Calculated properties

Crystal & Symmetry & Functional & Remark & Result \\
\hline
monoclinic Y$_{10}$Ge$_{3}$Se$_{7}$ & C2/m, No. 12 & r2SCAN & - & average QTAIM atomic volume of Y 16.1 Å3; average QTAIM atomic volume of Ge 34.8 Å3; average QTAIM atomic volume of Se 32.1 Å3 \\
monoclinic palladium gold telluride (PdAuTe$_{4}$) & P2/m, No. 10 & r2SCAN+rVV10 & - & ε′(633 nm) -18; Im(ε) at 633 nm 25 \\
hexagonal Ba-Sr-Ga compound Ba$_{3}$SrGa$_{3}$ & P6$_{3}$/mmc, No. 194 & r2SCAN & - & nearest-neighbour Ga–Ga distance 2.49 Å; nearest-neighbour Ba–Ga distance 3.36 Å; nearest-neighbour Sr–Ga distance 3.74 Å \\
tetragonal strontium calcium rhodium germanide (SrCaRh$_{2}$Ge$_{2}$) & P4mm, No. 99 & r2SCAN & - & average net Bader charge per Sr atom 1.28 e; average net Bader charge per Ca atom 1.32 e; average net Bader charge per Rh atom -0.68 e; average net Bader charge per Ge atom -0.62 e \\
orthorhombic C$_{3}$H$_{5}$N$_{3}$O$_{5}$Sr & Ima2, No. 46 & r2SCAN+rVV10 & - & nearest-neighbour O–H distance 0.98 Å; nearest-neighbour N–H distance 1.02 Å; nearest-neighbour C–O distance 1.26 Å; nearest-neighbour C–N distance 1.33 Å; nearest-neighbour Sr–O distance 2.56 Å \\
MgNiSn & F-43m & r2SCAN & - & DOS at E$_{F}$ 0.50 per eV per atom \\
tetragonal iron ruthenium silicide (FeRuSi$_{2}$) & P4/mmm, No. 123 & HSE06 & - & calculated electronic band gap 0.00 eV \\
tetragonal La-Ag-Ga-Al compound La$_{2}$Ag$_{4}$Ga$_{3}$Al & P$\bar{4}$m2, No. 115 & r2SCAN & metallic, and in good metals electrons carry most of the heat & B/G 2.97; longitudinal wave velocity 4.03 km/s; shear sound velocity 1.94 km/s; mean sound speed 2.18 km/s; θ$_{Debye}$ 235 K; amorphous limit of the lattice thermal conductivity 0.58 W/(m K) \\
In(OH)3 & R-3 & r2SCAN & - & average QTAIM atomic volume of In 11.8 Å3; average QTAIM atomic volume of O 15.2 Å3; average QTAIM atomic volume of H 1.7 Å3 \\
monoclinic Ba-Sr-Pt compound BaSr$_{2}$Pt & Cc, No. 9 & r2SCAN & - & ΔE$_{f}$ -0.56 eV per atom \\
rhombohedral Pt$_{6}$Ca$_{2}$SiB & R$\bar{3}$m, No. 166 & r2SCAN & - & calculated electronic band gap 0.00 eV \\
monoclinic manganese ruthenium phosphide (MnRuP) & P2$_{1}$/c, No. 14 & r2SCAN & - & maximum sphere-projected spin moment 2.81 μ_B \\
monoclinic MnBiSe$_{2}$Cl & C2/m, No. 12 & r2SCAN+rVV10 & - & hole eff. mass (a direction) 0.45 m_e; b-axis hole effective mass 0.53 m_e; m$_{h}$* (⊥ ab plane) 5.6 m_e \\
monoclinic C$_{7}$H$_{10}$F$_{6}$O$_{3}$ & P2$_{1}$, No. 4 & r2SCAN+rVV10 & - & nearest-neighbour H–O distance 0.98 Å; nearest-neighbour C–H distance 1.09 Å; nearest-neighbour C–F distance 1.34 Å \\
Sc6MnBi2 & P-62m & r2SCAN & - & ρλ along the worst axis 65.0 ×10⁻¹⁶ Ω m²; spin polarization of the current 9 % \\
MgNbIr2 & P4/mmm & r2SCAN & - & ħω_p 6.53 eV; Fermi velocity v$_{F}$ (rms) 6.16 ×10⁵ m/s; product of electrical resistivity ρ and carrier mean free path λ 7.96 ×10⁻¹⁶ Ω m²; minimum plasma frequency 6.04 eV; maximum Drude plasma frequency 7.41 eV; ρλ product along the best axis 6.92 ×10⁻¹⁶ Ω m² \\